Within binary-encounter-Bethe (BEB) theory on Hartree-Fock orbitals with an ωB97M-V threshold, gaseous Ru(dmbd)(CO) (name: carbonyl(2,3-dimethylbutadiene)ruthenium) (remark: not checked against measurements; Hartree-Fock's electronic state may differ from DFT's) is found to have an electron-impact TICS at 8 eV of 0.163 Å², an electron-impact TICS at 10 eV of 0.711 Å², an electron-impact TICS at 12 eV of 1.94 Å², an electron-impact TICS at 15 eV of 4.06 Å², an electron-impact TICS at 20 eV of 8.72 Å² and an electron-impact TICS at 30 eV of 15.8 Å². Within rev-vdW-DF2, H2 on H/Ru(0001) at an H precoverage of 7.9 atoms/nm² (A = 1.02 nm²) (remark: this method missed its lab check on clean surfaces) is found to have an adsorption energy, with more negative values meaning stronger binding of -0.53 eV. A substitutional Pd dopant (Pd_C) in diamond (carbon) (q = +2, no scattering by free electrons or holes) was studied in r²SCAN + T-matrix and Boltzmann transport (remark: this method missed its lab check on dopants that give free carriers; rough, as it's largely extrapolated to long waves), where its κph (T = 300 K, n_def = 1 × 10²¹ cm⁻³) equals 127 W m-1 K-1. A C atom (bonded to H, C and N; one of 2 alike) of intact adsorbed 1,3-dimethylimidazol-2-ylidene on a-Al2O3 (7.2 OH/nm²) (coverage = 0.90/nm2) was studied in r²SCAN ΔSCF on r²SCAN+rVV10 geometries (remark: one small patch, and a learned potential made the glass; the surface is metastable, as it has a lower form), where its C 1s BE (vs. E_vac of the adsorbate-free surface, one-point calibration to experiment) equals 291.65 eV.